Calculated properties

compound  space group  case  theory  remark  result
Re2RuPtSi2 (rhenium ruthenium platinum silicide)  Pmn21, orthorhombic  neutral Va(Si) (next to 3 Pt, 5 Re and 1 Ru), 24-atom cell, μi = μi(pure element)  PET-MAD-S 1.6 (machine-learned potential)  -  E_form 2.9 eV
Ba2ZrTiO6  P4mm  -  DFT-PBEsol  -  ΔHf -3.3 eV per atom
ordered W0.5Mo0.5O3  P4mm, tetragonal  Ta(W), on 1 of 4 sublattice sites  DFT-PBEsol  doubtful  substitution energy E_sub -0.4 eV
HfNbCN  R3m, rhombohedral  (11-20) facet, film thickness 9.6 Å  PET-OMat-S (machine-learned potential)  -  E_surf 2.6 J/m^2
Al6PAs3Sb2  Cm  neutral As vacancy (site 3 of 3), 36-atom cell  mBJ  -  largest local spin magnetic moment μ_spin 0.045 μB
ordered SnS1.75Se0.25  Pm, monoclinic  -  PBE+D3(BJ)  -  cell volume per atom 23 A^3/atom
LiAg2Ge (lithium silver germanide)  Fm-3m, cubic  -  DFT (LDA)  -  density of states N(E) averaged over approximately EF ± 0.2 eV 0.255 states/eV per atom; mean magnitude of the group velocity on the Fermi surface 9.722 10⁵ m/s
InAlGaAs3 (indium aluminum gallium arsenide)  C2221, orthorhombic  -  AM05  -  electron band mass 0.04 m0